{"formula": "Ti(N(CH3)2)Cl adsorbed on N/Ti-terminated TiN(100)", "xc": "rev-vdW-DF2", "shortest adsorbate-to-substrate Ti–N bond distance [Å]": 1.88, "nearest-neighbor distance from adsorbate Ti to surface Ti [Å]": 2.86, "shortest adsorbate-to-substrate N–Ti bond distance [Å]": 2.30, "shortest adsorbate-to-substrate Cl–Ti bond distance [Å]": 2.70, "Ti-N bond length of the adsorbed species [Å]": 2.05, "C-N bond length of the adsorbed species [Å]": 1.47}